First-principles data

r2SCAN run on tetragonal ordered Ge0.25Si0.75 (No. 115), zirconium substitutional on silicon, an ordered alloy, on the 2g site with 2 Si + 2 Ge neighbours at a mean 2.38 Å finished: nearest-neighbor Zr-Si distance (charge state 0) = 2.54 angstrom, magnitude of the Zr displacement from its lattice site for defect charge 0 = 0.93 angstrom
HSE06 run on diamond cubic Si (Fd-3m), Zr on Si's site finished: nearest-neighbor Zr-Si distance (charge state +1) = 2.57 angstrom, magnitude of the Zr displacement from its lattice site for defect charge +1 = 0.89 angstrom, nearest-neighbor Zr-Si distance (charge state 0) = 2.52 angstrom, magnitude of the Zr displacement from its lattice site for defect charge 0 = 0.94 angstrom